[derived from HSE06, and from the study of doping limits (r²SCAN, against HSE06's band edges)] Sr2La2O5 in Cmcm, orthorhombic: separation of the n-type and p-type Fermi-level pinning energies = 2.74 eV
[derived from HSE06, and from the study of doping limits (r²SCAN, against HSE06's band edges)] CuCd2GaTe4 in I-42m, tetragonal: separation of the n-type and p-type Fermi-level pinning energies = 0.70 eV
[derived from HSE06, and from the study of doping limits (r²SCAN+rVV10, against HSE06's band edges)] Ca3PtSb2 in Pnma, orthorhombic: separation of the n-type and p-type Fermi-level pinning energies = 1.73 eV
[derived from HSE06, and from the study of doping limits (r²SCAN, against HSE06's band edges)] orthorhombic perovskite CaTiO3: separation of the n-type and p-type Fermi-level pinning energies = 3.66 eV
[derived from HSE06, and from the study of doping limits (r²SCAN, against HSE06's band edges)] Sc3O4Br in Cmcm, orthorhombic: separation of the n-type and p-type Fermi-level pinning energies = 4.91 eV
[derived from HSE06+D3, and from the study of doping limits (r²SCAN, against HSE06's band edges)] chalcopyrite CuBS2: separation of the n-type and p-type Fermi-level pinning energies = 1.89 eV
[derived from HSE06, and from the study of doping limits (r²SCAN, against HSE06's band edges)] corundum-type In2O3 in R-3c, rhombohedral: separation of the n-type and p-type Fermi-level pinning energies = 3.96 eV
[derived from HSE06, and from the study of doping limits (r²SCAN+rVV10, against HSE06's band edges)] GeAs2Te4 in R-3m: separation of the n-type and p-type Fermi-level pinning energies = 0.07 eV
[derived from HSE06, and from the study of doping limits (r²SCAN, against HSE06's band edges)] ordered ZnSn0.5Ge0.5N2 in Pmn21, orthorhombic: separation of the n-type and p-type Fermi-level pinning energies = 1.56 eV
[derived from HSE06, and from the study of doping limits (r²SCAN, against HSE06's band edges)] β-MoSi2 in P6222, hexagonal: separation of the n-type and p-type Fermi-level pinning energies = 2.04 eV
[derived from HSE06, and from the study of doping limits (r²SCAN, against HSE06's band edges)] SrSi7As10 in P1, triclinic: separation of the n-type and p-type Fermi-level pinning energies = 1.16 eV
[derived from HSE06, and from the study of doping limits (r²SCAN, against HSE06's band edges)] MgZn2BeO4 in I-42m: separation of the n-type and p-type Fermi-level pinning energies = 3.92 eV
[derived from HSE06, and from the study of doping limits (r²SCAN, against HSE06's band edges)] Zn3BeO4 in I-42m, tetragonal: separation of the n-type and p-type Fermi-level pinning energies = 3.91 eV
[derived from HSE06, and from the study of doping limits (r²SCAN, against HSE06's band edges)] alpha-B: separation of the n-type and p-type Fermi-level pinning energies = 3.55 eV
[derived from HSE06, and from the study of doping limits (r²SCAN, against HSE06's band edges)] tetragonal In2S3: separation of the n-type and p-type Fermi-level pinning energies = 1.36 eV
[derived from HSE06, and from the study of doping limits (r²SCAN, against HSE06's band edges)] alpha-ZnP2 in P43212: separation of the n-type and p-type Fermi-level pinning energies = 2.83 eV